Within LDA, monoclinic Ba<sub>2</sub>Pd<sub>2</sub>Si<sub>3</sub>Ge<sub>3</sub> in C2, no. 5 (remark: doubtful: it includes the strain energy of another functional's geometry) is found to have a mixing enthalpy with respect to I4mm BaPdSi<sub>3</sub> and I4mm BaPdGe<sub>3</sub> of 6.075 meV per atom.